Computed values

BaV$_{4}$O$_{9}$ (#13) / Boltzmann equation in r2SCAN+U / fraction of the lattice thermal conductivity from wave-like tunneling at 300 K in r2SCAN with a Hubbard U correction 11.67 % / average frequency-normalised phonon broadening at 300 K at the r2SCAN+U level 1.8 %
Bi$_{3}$FeMo$_{2}$O$_{12}$ (bismuth iron molybdate) (#15) / Boltzmann equation in r2SCAN+U / fraction of the lattice thermal conductivity from wave-like tunneling at 300 K in r2SCAN with a Hubbard U correction 29.96 % / average frequency-normalised phonon broadening at 300 K at the r2SCAN+U level 3.2 %
Zn$_{2}$Ti$_{3}$O$_{8}$ (#186) / Boltzmann equation in r2SCAN+U / fraction of the lattice thermal conductivity from wave-like tunneling at 300 K in r2SCAN with a Hubbard U correction 21.69 % / κ$_{lat}$ anisotropy ratio (max/min) at 300 K from BTE calculations using r2SCAN with a Hubbard U correction 1.43 / r2SCAN+U BTE phonon thermal conductivity κ$_{ph}$ in the direction of poorest heat conduction at 300 K 3.08 W/(m K) / average frequency-normalised phonon broadening at 300 K at the r2SCAN+U level 5.1 % / orientation-averaged phonon thermal conductivity at T = 300 K from r²SCAN+U Boltzmann transport calculations 3.96 W/(m K)
NiTaO$_{3}$ (#2) / Boltzmann equation in r2SCAN+U / fraction of the lattice thermal conductivity from wave-like tunneling at 300 K in r2SCAN with a Hubbard U correction 2.69 % / average frequency-normalised phonon broadening at 300 K at the r2SCAN+U level 2.0 %
Na$_{4}$Ni$_{5}$O$_{10}$ (#2) / Boltzmann equation in r2SCAN+U / fraction of the lattice thermal conductivity from wave-like tunneling at 300 K in r2SCAN with a Hubbard U correction 6.03 % / average frequency-normalised phonon broadening at 300 K at the r2SCAN+U level 1.3 %
Mg2Sn3O8 (P63mc) / Boltzmann equation in r2SCAN+U / fraction of the lattice thermal conductivity from wave-like tunneling at 300 K in r2SCAN with a Hubbard U correction 3.18 % / κ$_{lat}$ anisotropy ratio (max/min) at 300 K from BTE calculations using r2SCAN with a Hubbard U correction 1.95 / r2SCAN+U BTE phonon thermal conductivity κ$_{ph}$ in the direction of poorest heat conduction at 300 K 7.28 W/(m K) / average frequency-normalised phonon broadening at 300 K at the r2SCAN+U level 1.3 % / orientation-averaged phonon thermal conductivity at T = 300 K from r²SCAN+U Boltzmann transport calculations 11.91 W/(m K)